Simulation summary

Crystal & System & Method & Remark & log10 of the high-pressure-limit rate constant (cm³ molecule⁻¹ s⁻¹) at 100 °C & log10 of the high-pressure-limit rate constant (cm³ molecule⁻¹ s⁻¹) at 200 °C & log10 of the high-pressure-limit rate constant (cm³ molecule⁻¹ s⁻¹) at 300 °C & log10 of the high-pressure-limit rate constant (cm³ molecule⁻¹ s⁻¹) at 400 °C \\
\hline
the gas-phase protolysis Si(CH3)4 + CH3C(O)OH → Si(CH3)3(OC(CH3)(O)) + CH4 & - & transition-state theory with Eckart tunneling on ωB97M-V//ωB97X-D3(BJ) & this method missed its lab check on rates & -37.8 & -33.0 & -29.9 & -27.6 \\
the gas-phase protolysis TiCp(OH)2Cl + H2O → TiCp(OH)3 + HCl & - & transition-state theory with Eckart tunneling on CCSD(T)//ωB97X-D3(BJ) & the same calculation in ωB97M-V missed its lab check on rates; its basis overbinds saddles with such heavy atoms, so the barrier is probably too low & -19.0 & -18.1 & -17.5 & -17.0 \\
gas-phase protolysis Pt(MeCp)(CH3)3 + CH$_3$CH$_2$OH → Pt(CH$_3$CH$_2$O)(CH$_3$)$_3$ + MeCpH & MeCpH: 1-methylcyclopentadiene & transition-state theory with Eckart tunneling on PW6B95-D3(BJ)//ωB97X-D3(BJ) & the same calculation in ωB97M-V missed its lab check on rates & -29.0 & -25.9 & -24.1 & -22.8 \\
the gas-phase ligand exchange Al(C2H5)3 + SiCl(CH3)3 → Al(C2H5)2Cl + Si(CH2CH3)(CH3)3 & - & transition-state theory with Eckart tunneling on PBE0-D3(BJ)//ωB97X-D3(BJ) & not checked against measurements & -27.3 & -25.0 & -23.4 & -22.2 \\
gas-phase conversion of Mo(CH$_2$CHCH$_2$)$_4$ to Mo(CH$_2$CHCH$_2$)$_3$I via protonolysis by HI with release of CH$_3$CHCH$_2$ & - & transition-state theory with Eckart tunneling on ωB97M-V//ωB97X-D3(BJ) & this method missed its lab check on rates & -22.1 & -20.1 & -18.9 & -17.9 \\
the gas-phase protolysis MoO2Br2 + CH3CH2OH → MoO2(CH3CH2O)Br + HBr & - & transition-state theory with Eckart tunneling on r2SCAN-D4//ωB97X-D3(BJ) & the same calculation in ωB97M-V missed its lab check on rates & -17.3 & -16.9 & -16.5 & -16.3 \\
gas-phase abstraction Ir(EtCp)(CO)2 + O → Ir(cyclo[C(CHCH3)CHCHCHCH])(CO)2 + OH & - & transition-state theory with Eckart tunneling on ωB97M-V//ωB97X-D3(BJ) & not checked against measurements; overstated, as the saddle lies below the reactants & -9.5 & -9.9 & -10.2 & -10.5 \\
the gas-phase silylation W(CH3)6 + SiH4 → W(SiH3)(CH3)5 + CH4 & - & transition-state theory with Eckart tunneling on PBE0-D3(BJ)//ωB97X-D3(BJ) & not checked against measurements & -21.1 & -19.7 & -18.8 & -18.0 \\
metathesis reaction WH(CH$_3$)$_5$ + AlH$_3$ → WH$_2$(CH$_3$)$_4$ + AlH$_2$(CH$_3$) in the gas phase & - & transition-state theory with Eckart tunneling on CCSD(T)//ωB97X-D3(BJ) & not checked against measurements; in ωB97M-V at 300 °C it's limited by collisions, so only an upper bound; overstated, as the saddle lies below the reactants; the pair may be trapped as a complex; its basis overbinds saddles with such heavy atoms, so the barrier is probably too low & -9.4 & -9.3 & -9.3 & -9.2 \\
gas-phase ligand exchange Rh(MeCp)(chd) + AlCl3 → Rh(chd)Cl + Al(MeCp)Cl2 & chd: 1,3-cyclohexadiene & transition-state theory with Eckart tunneling on PW6B95-D3(BJ)//ωB97X-D3(BJ) & not checked against measurements; in ωB97M-V at 300 °C it's limited by the products' separation, so only an upper bound; one step's saddle wasn't found in DFT; overstated, as the saddle lies below the reactants & -25.9 & -22.2 & -19.8 & -18.1 \\
the gas-phase protolysis GaH2(CH3) + H2 → GaH3 + CH4 & - & transition-state theory with Eckart tunneling on CCSD(T)//ωB97X-D3(BJ) & the same calculation in ωB97M-V missed its lab check on rates; its basis overbinds saddles with such heavy atoms, so the barrier is probably too low & -30.3 & -26.7 & -24.2 & -22.4 \\
metathesis reaction MoBr$_4$ + BCl$_3$ → MoBr$_3$Cl + BBrCl$_2$ in the gas phase & - & transition-state theory with Eckart tunneling on PBE0-D3(BJ)//ωB97X-D3(BJ) & not checked against measurements; one step's saddle wasn't found in DFT & -17.1 & -16.4 & -16.0 & -15.7 \\
the gas-phase protolysis SiHFI2 + HF → SiF2I2 + H2 & - & transition-state theory with Eckart tunneling on PBE0-D3(BJ)//ωB97X-D3(BJ) & the same calculation in ωB97M-V missed its lab check on rates & -31.1 & -27.4 & -24.9 & -23.2 \\